Computed values

r²SCAN+rVV10 predicts that a substitutional F impurity at the P site in zinc-blende InP in F-43m, #216 has a Bader charge of the F atom in charge state +2 of -0.81 e and a Bader charge of the F atom in charge state 0 of -0.84 e.
r²SCAN gives the F interstitial in cubic O3Y2 in Ia-3, #206 a Bader charge of the F atom in charge state -1 of -0.84 e.
HSE06 predicts that fluorine ad-atom on a free-standing InSe sheet one layer thick (remark: the same atoms are lower as another defect; such sites, shapes and spins missed their lab check) has a Bader net charge on fluorine in charge state 0 of -0.75 e, a total spin magnetisation (q = -1) of 0.0 Bohr magnetons, a nearest-neighbour F–In distance in charge state -1 of 2.02 Å, a Δz of F above the outermost atomic plane (q = -1) of 1.53 Å and a Bader net charge on fluorine in charge state -1 of -0.78 e.
r²SCAN+rVV10 gives F on S's site in 2H-MoS2 in P63/mmc a Bader charge of the F atom in charge state +1 of -0.70 e, a Bader charge of the F atom in charge state 0 of -0.72 e and a Bader charge of the F atom in charge state -1 of -0.73 e.
r²SCAN predicts that the F interstitial in argutite (GeO2) (remark: the guest may have taken a host atom's site; this charge state isn't settled) has a Bader charge of the F atom in charge state +2 of -0.76 e.
r²SCAN gives a substitutional F impurity at the N site in Al3N4Y in Cm, #8 (ordered compound, not a random alloy, Wyckoff site 2a, 4 × Al at d_avg = 2.02 Å) (remark: this charge state isn't settled) a Bader charge of the F atom in charge state +2 of -0.96 e and a Bader charge of the F atom in charge state 0 of -1.03 e.
r²SCAN+rVV10 predicts that interstitial F in 2H-MoTe2 in P63/mmc has a Bader charge of the F atom in charge state +1 of -0.73 e and a Bader charge of the F atom in charge state -1 of -0.81 e.
r²SCAN gives a substitutional F impurity at the P site in zinc-blende AlP in F-43m, #216 a Bader charge of the F atom in charge state +2 of -0.96 e, a Bader charge of the F atom in charge state +1 of -1.01 e and a Bader charge of the F atom in charge state 0 of -1.02 e.